Compound & System & Method & Remark & Oxygen-17 quadrupolar coupling C_Q [MHz] \\
\hline
a-InGaZnO$_{4}$ cooled at a rate of 3 × 10¹² K/s & O atom (bonded to 4 In and 1 Zn at 2.09 to 2.37 Å), defect-free, quenched sample 7 & HSE06 on r2SCAN geometries & such values missed their lab check; a learned potential made the glass; the sign means little, as η is near 1 & 0.80 \\